Formula  Space group  Theory  Maximum principal index of refraction at λ = 1550 nm
GaAlAsP  I2_12_12_1, orthorhombic  r²SCAN with the gap of HSE06, with independent particles  2.98